[DFT (PBEsol)] orthorhombic zirconium boride (Zr₂B₃) in Cmcm, No. 63: density of states within about 0.2 eV of the Fermi energy = 0.389 states/eV per atom, modulus of rigidity (Hill average) = 190.8 GPa, Young's modulus (Voigt–Reuss–Hill average) = 441.7 GPa, Poisson's ratio (Voigt–Reuss–Hill average) = 0.158, longitudinal wave speed c_L in a polycrystal = 8.620 km s⁻¹, speed of sound (shear waves, polycrystal) = 5.495 km s⁻¹
[DFT (PBEsol)] monoclinic intermetallic Pd₂Cu₂Ag₃ in Cm, No. 8: density of states within about 0.2 eV of the Fermi energy = 0.291 states/eV per atom
[HSE06 hybrid DFT] cubic calcium scandium gold sulfide (Ca₂ScAuS₆) in Fm3̄m, No. 225: density of states within about 0.2 eV of the Fermi energy = 0.233 states/eV per atom
[DFT-LDA] rhombohedral intermetallic Co₃Ni₂AgIn₂ in R3m, No. 160: density of states within about 0.2 eV of the Fermi energy = 1.683 states/eV per atom, spin polarization ratio near the Fermi energy = -71.64 %, largest atomic spin magnetic moment = 1.362 μB
[HSE06 hybrid DFT] monoclinic Al₄NP₂Sb in Pm, No. 6: density of states within about 0.2 eV of the Fermi energy = 0.074 states/eV per atom
[r2SCAN meta-GGA] tetragonal U₂NBiSe₂ in P4̄m2, No. 115: density of states within about 0.2 eV of the Fermi energy = 0.666 states/eV per atom, spin polarization ratio near the Fermi energy = 72.23 %, largest atomic spin magnetic moment = 2.652 μB
[DFT (PBEsol)] tetragonal intermetallic Fe₂Ni₃Cu in P4/mmm, No. 123, biaxially strained by -0.75% in the (110) plane: density of states within about 0.2 eV of the Fermi energy = 0.744 states/eV per atom, spin polarization ratio near the Fermi energy = -39.32 %, largest atomic spin magnetic moment = 2.511 μB, energy difference ΔE with respect to the unstrained lattice = 0.896 meV/atom, mean in-plane stress σ_∥ (positive = tensile) = -1.783 GPa
[DFT (PBEsol)] Sr4AuAg3 in Pmm2 (remark: doubtful: it relaxed to a cell whose proportions differ from the given one's by over 8%): density of states within about 0.2 eV of the Fermi energy = 0.598 states/eV per atom
[HSE06 hybrid DFT] cubic manganese carbide (Mn₈C) in Fm3̄m, No. 225: density of states within about 0.2 eV of the Fermi energy = 0.639 states/eV per atom, spin polarization ratio near the Fermi energy = -64.54 %, largest atomic spin magnetic moment = 4.347 μB
[DFT (PBEsol)] rhombohedral intermetallic Au₂Pb₅ in R3̄m, No. 166, at p = 0.5 GPa: density of states within about 0.2 eV of the Fermi energy = 0.518 states/eV per atom
[DFT (PBEsol)] rhombohedral intermetallic CoRu₆ in R3̄m, No. 166: density of states within about 0.2 eV of the Fermi energy = 1.202 states/eV per atom, spin polarization ratio near the Fermi energy = -3.66 %, largest atomic spin magnetic moment = 1.173 μB
[DFT (PBEsol)] orthorhombic intermetallic Y₂Fe₂In in Cmmm, No. 65: density of states within about 0.2 eV of the Fermi energy = 0.954 states/eV per atom, modulus of rigidity (Hill average) = 40.95 GPa, Young's modulus (Voigt–Reuss–Hill average) = 106.3 GPa, Poisson's ratio (Voigt–Reuss–Hill average) = 0.298, longitudinal wave speed c_L in a polycrystal = 4.607 km s⁻¹, speed of sound (shear waves, polycrystal) = 2.472 km s⁻¹